Calculated properties

optB88-vdW gives SbScSnTe4 (space group R3m) (uniaxially strained by +1% along [0001]) a mean atomic volume of 33.1 Å³ per atom.
HSE06 predicts that Ba2MgSr (space group F-43m) has a theoretical Eg of 0.00 eV.
r2SCAN-L predicts that Na3NbSe4 (space group I-43m) has an orientationally averaged effective hole mass (harmonic average) of 0.703 m₀.
PET-OMat-S (machine-learned potential) predicts that CsYIn2Br6 (space group R3) has an elastic constant C44 of 3.88 GPa, a polycrystalline Poisson's ratio ν (Hill average) of 0.406, an isotropic aggregate VP of 1.930 km s⁻¹, a polycrystalline transverse sound velocity of 0.767 km s⁻¹ and a θD from elastic constants of 73.89 K.
HSE06 predicts that CsPZn (space group P-6m2) (remark: without LO-TO splitting) has a highest phonon wavenumber at q = 0 (without LO–TO splitting) of 305 cm-1.
PET-OMAD-S (machine-learned potential) gives AgZn6Zr2 (space group P6/mmm) a lowest Γ-point phonon frequency excluding acoustic modes (imaginary reported as negative) of 76.55 cm-1.
SevenNet-l3i5 (machine-learned potential) predicts that NiSiTi2 (space group P4/mmm) has an elastic constant C44 of 97.74 GPa, a polycrystalline Poisson's ratio ν (Hill average) of 0.347, an isotropic aggregate VP of 6.416 km s⁻¹, a polycrystalline transverse sound velocity of 3.104 km s⁻¹ and a θD from elastic constants of 433.0 K.
r2SCAN+D3(BJ) predicts that BiF2S2Sb (space group Pmn21) has a mean atomic volume of 18.7 Å³ per atom.
PET-OMat-S (machine-learned potential) gives CrNb5 (space group Cmmm) an incompressibility of 179 GPa.
PBEsol gives GeSc2Se4 (space group C2/m) a formation energy per atom of -1.26 eV/atom.
PBEsol+DMFT gives HfRu4V3 (space group P4/mmm) a theoretical Eg of 0.00 eV.
HSE06 predicts that F6PbPd (space group R-3) (biaxially strained by -1% in the (0001) plane) (remark: doubtful: it relaxed to a cell whose proportions differ from the given one's by over 8%) has a lowest Γ-point phonon frequency excluding acoustic modes (imaginary reported as negative) of 65.68 cm-1.
PET-OMat-S (machine-learned potential) gives BaCs2SSe3Zn2 (space group Cm) a formation energy per atom of -1.20 eV/atom.
r²SCAN predicts that CoFeGaV (space group F-43m) (remark: doubtful; without LO-TO splitting) has a highest phonon wavenumber at q = 0 (without LO–TO splitting) of 256 cm-1.
PBEsol gives AlNbO4 (space group I-4m2) an elastic constant C13 of 128.8 GPa, an elastic constant C33 of 223.2 GPa, an elastic constant C44 of 51.89 GPa, a polycrystalline Poisson's ratio ν (Hill average) of 0.338, an isotropic aggregate VP of 7.840 km s⁻¹ and a polycrystalline transverse sound velocity of 3.880 km s⁻¹.
PET-OMAD-S (machine-learned potential) gives N2ScY (space group Cmmm) an isotropic shear modulus μ (Hill approximation) of 131.6 GPa, an E_Hill of 314.7 GPa, a polycrystalline Poisson's ratio ν (Hill average) of 0.196, an isotropic aggregate VP of 8.134 km s⁻¹, a polycrystalline transverse sound velocity of 5.002 km s⁻¹ and a θD from elastic constants of 702.9 K.